Simulation summary

According to r2SCAN+rVV10, Au2SbTe2 (P-3m1, trigonal) has a reflectivity at 450 nm of 63 %, a reflectivity at 550 nm of 70 %, a reflectivity at 633 nm of 71 % and a reflectivity at 650 nm of 70 %. At the DFT-r2SCAN level, Sr3YIn4 (P4/mmm) shows a reflectivity at 450 nm of 62 %, a reflectivity at 550 nm of 58 %, a reflectivity at 633 nm of 60 % and a reflectivity at 650 nm of 60 %. According to DFT-r2SCAN, Pd8Cu2Te (C2/m, monoclinic) has a reflectivity at 450 nm of 58 %, a reflectivity at 550 nm of 62 %, a reflectivity at 633 nm of 64 % and a reflectivity at 650 nm of 64 %. At the DFT-r2SCAN level, UNbB4 (P6/mmm, hexagonal) shows a reflectivity at 450 nm of 53 %, a reflectivity at 550 nm of 56 %, a reflectivity at 633 nm of 58 % and a reflectivity at 650 nm of 59 %. At the DFT-r2SCAN level, Ti2RhPd (P4/mmm) shows a reflectivity at 450 nm of 49 %, a reflectivity at 550 nm of 50 %, a reflectivity at 633 nm of 55 % and a reflectivity at 650 nm of 57 %. At the DFT-r2SCAN level, Sc8C5 (C2/m, monoclinic) shows a reflectivity at 450 nm of 34 %, a reflectivity at 550 nm of 37 %, a reflectivity at 633 nm of 41 % and a reflectivity at 650 nm of 43 %. According to DFT-r2SCAN, Ti5Ir6In (Cmmm) has a reflectivity at 450 nm of 57 %, a reflectivity at 550 nm of 55 %, a reflectivity at 633 nm of 54 % and a reflectivity at 650 nm of 54 %. At the DFT-r2SCAN level, MgWPd6 (P4/mmm, tetragonal) shows a reflectivity at 450 nm of 63 %, a reflectivity at 550 nm of 62 %, a reflectivity at 633 nm of 62 % and a reflectivity at 650 nm of 63 %. According to DFT-r2SCAN, PuPb3 (Pm-3m, cubic) has a reflectivity at 450 nm of 66 %, a reflectivity at 550 nm of 73 %, a reflectivity at 633 nm of 75 % and a reflectivity at 650 nm of 74 %. At the DFT-r2SCAN level, Sc3MgCo2 (P4/mmm, tetragonal) shows a reflectivity at 450 nm of 50 %, a reflectivity at 550 nm of 49 %, a reflectivity at 633 nm of 47 % and a reflectivity at 650 nm of 48 %. At the r2SCAN+rVV10 level, Rb(NH3)2Se (C2/c, monoclinic) shows a reflectivity at 450 nm of 11 %, a reflectivity at 550 nm of 6 %, a reflectivity at 633 nm of 29 % and a reflectivity at 650 nm of 31 %. According to r2SCAN+rVV10, HgAs2 (C2/m, monoclinic) has a reflectivity at 450 nm of 52 %, a reflectivity at 550 nm of 50 %, a reflectivity at 633 nm of 49 % and a reflectivity at 650 nm of 49 %. At the r2SCAN+rVV10 level, MnSe2 (Cmce, orthorhombic) shows a reflectivity at 450 nm of 46 %, a reflectivity at 550 nm of 41 %, a reflectivity at 633 nm of 43 % and a reflectivity at 650 nm of 43 %. According to DFT-r2SCAN, Zr5RuCu4 (P4/mmm, tetragonal) has a reflectivity at 450 nm of 43 %, a reflectivity at 550 nm of 50 %, a reflectivity at 633 nm of 53 % and a reflectivity at 650 nm of 54 %. At the r2SCAN+rVV10 level, NbTe3 (Cmcm) shows a reflectivity at 450 nm of 48 %, a reflectivity at 550 nm of 48 %, a reflectivity at 633 nm of 45 % and a reflectivity at 650 nm of 44 %. At the DFT-r2SCAN level, Ca3Mg2In3 (Immm) shows a reflectivity at 450 nm of 61 %, a reflectivity at 550 nm of 65 %, a reflectivity at 633 nm of 63 % and a reflectivity at 650 nm of 62 %.